crystal; case; functional; remark; ionization energy [eV]
Sn2ZnO3; sheet; DFT (r2SCAN); doubtful: it relaxed to a cell whose proportions differ from the given one's by over 8%; 5.48
CdZnF4; sheet, +3.6% uniaxial strain along a shortest lattice vector; HSE06@PBE; -; 10.56
As; atomically thin sheet, ε_yy = +3%, other strain components zero, y in-plane and ⊥ shortest lattice vector; DFT (LDA); -; 4.32
WMoO6; sheet; hybrid DFT (HSE06); doubtful; 9.30